{"compound": "α-quartz SiO2", "system": "P–vacancy complex (P_Si–Vac_O), charge 0, spin 1/2, about C1 symmetry, nucleus: O with 2 Si at 1.61 to 1.64 Å, 1.64 Å from the atom with the most spin, the lower in isotropic coupling's size of 2 such", "method": "PBEsol on HSE06 geometries", "isotropic ¹⁷O hyperfine coupling a [MHz]": -39.6, "axial ¹⁷O hyperfine coupling b (A∥ = a + 2b) [MHz]": -2.57, "quadrupole coupling eQVzz/h of ¹⁷O [MHz]": -5.27, "net spin on the atom (in its Voronoi cell) [electrons]": 0.018}
{"compound": "baddeleyite-type HfO2", "system": "Co atom occupying a Hf lattice site (Co_Hf), charge -1, spin 2, about C1 symmetry, nucleus: O with 3 Hf at 2.12 to 2.21 Å and 1 Co at 2.26 Å, 2.26 Å from the atom with the most spin", "method": "HSE", "isotropic ¹⁷O hyperfine coupling a [MHz]": -8.48, "axial ¹⁷O hyperfine coupling b (A∥ = a + 2b) [MHz]": -2.77, "quadrupole coupling eQVzz/h of ¹⁷O [MHz]": -1.12, "field-gradient asymmetry η": 0.43, "net spin on the atom (in its Voronoi cell) [electrons]": 0.054, "net s spin on the atom (in its PAW sphere) [electrons]": 0.004}